Simulation summary

MgZn3O4 (Cm) / rigid-ion Morse (force field) / volume 12 Å³ per atom
rhombohedral GeTe, In replacing Ge, (0001)-oriented, in-plane biaxial strain of -1.5%, 1 of 16 sites doped / LDA (remark: doubtful: it includes the strain energy of another functional's geometry) / substitution energy -0.1 eV
LiAgAu2 (F222) / LDA / density 13.64 g/cm³ / mean distance to the nearest neighbour 2.769 Å / mean distance from Ag to its 12 nearest neighbours 2.798 Å / mean distance from Au to its 12 nearest neighbours 2.798 Å
Mo2WS2Se4 (Cm), isolated sheet, 1 ML / PBE+D3(BJ) / energy of formation -0.7 eV per atom
In3AlGa2P4As2 (Cm) / PBEsol (remark: doubtful) / mean electronic relative permittivity 11.67 / long-wavelength refractive index (mean over directions) 3.416
lautite (CuAsS), (100) slab, 11.4 Å thick / r²SCAN / calculated band gap 0.3 eV
Zn2Mg2S3Se (P3m1) / PET-OMAD-S (machine-learned potential) / energy of formation -1.1 eV per atom
SnSi2CGe2 (Imm2), (100) surface, 3.8 Å film / PBEsol (remark: doubtful: it includes the strain energy of another functional's geometry) / surface energy 1.0 J/m²